We ran PBEsol on tetragonal sodium zinc arsenate in #82 and found that its lowest optical phonon frequency at Γ (imaginary shown as negative) is 130.5 cm-1, its relative permittivity εr (electronic contribution, averaged over directions) is 2.857, its direction-averaged lattice contribution to the thermal conductivity at 300 K is 3.181 W/(m K), its lattice thermal conductivity κ⊥ (normal to c) at 300 K is 3.475 W/(m K), its lattice thermal conductivity (κxx + κyy + κzz)/3 at 300 K with one isotope per element is 3.189 W/(m K) and its n_avg (long-wavelength limit, mean over directions) is 1.690.